Simulation summary

According to BEEF-vdW on rescaled rev-vdW-DF2 geometries, subsurface interstitial F under the Si/Ti-terminated C54-TiSi2(131) surface (axes a < b < c, the most weakly bound atom of an adsorbed layer of 9.5 F atoms/nm² (7 per cell), with the others left on the surface, most stable site up to 2.15 Å deep) (remark: the same calculation in rev-vdW-DF2 missed its lab check on pure metals; metastable, as a structure with a displaced host atom lies over 1 eV lower; reference state: metastable, as a structure with a displaced host atom lies lower) has an energy relative to adsorbed F of 3.30 eV.